Q: What does PBEsol+D3(BJ) give for Sn3SiO8 [P-4m2] (remark: doubtful: it includes the strain energy of another functional's geometry)?
A: The ΔE_mix vs. Fd-3m SiO2 and Fd-3m SnO2 is 22.48 meV/atom.

Q: What does MACE-MPA-0 (machine-learned potential) give for ordered Sn0.5Si0.5O2 [F-43m, #216]?
A: The ΔE_mix vs. Fd-3m SiO2 and Fd-3m SnO2 is 39.00 meV/atom.